With r2SCAN+rVV10, we obtain for the band of the symmetric N-C stretch of CH3 bonded to N (one mode per cell) at the reacting site before the step NMe2* + H* → HNMe2 (earlier: HNMe2 dissociates at a bond to H) on clean Rh(111) (1.0 nm² cell) (remark: such values missed their lab check in r2SCAN+rVV10) a band position (harmonic approximation) of 920 1/cm and a harmonic frequency with H replaced by D of 803 1/cm.
With transition-state theory with Eckart tunneling on r2SCAN-D4//ωB97X-D3(BJ), we obtain for the gas-phase reaction BCl$_2$I + HI → BClI$_2$ + HCl (remark: the same calculation in ωB97M-V missed its lab check on rates) a decadic logarithm of the reaction rate constant in cm³ per molecule per second at 100 °C in the high-pressure limit of -25.3, a decadic logarithm of the reaction rate constant in cm³ per molecule per second at 200 °C in the high-pressure limit of -22.7, a decadic logarithm of the reaction rate constant in cm³ per molecule per second at 300 °C in the high-pressure limit of -21.0 and a decadic logarithm of the reaction rate constant in cm³ per molecule per second at 400 °C in the high-pressure limit of -19.7.
Calculations on the gas-phase reaction HfCpF3 → HfCpF2 + F with a collision-limit estimate on ωB97M-V//PBE0-D3(BJ) (remark: not checked against measurements) yield a log10 of the upper limit to the high-pressure-limit rate constant (s⁻¹) at 200 °C of -54.4, a log10 of the upper limit to the high-pressure-limit rate constant (s⁻¹) at 300 °C of -41.9 and a log10 of the upper limit to the high-pressure-limit rate constant (s⁻¹) at 400 °C of -33.2.
With HSE06 on r2SCAN geometries, we obtain for interstitial Ba in amorphous La$_2$O$_3$ (Fermi level at mid-gap) (remark: not checked against measurements; a learned potential made the glass) a thermodynamically stable charge state of 2 e.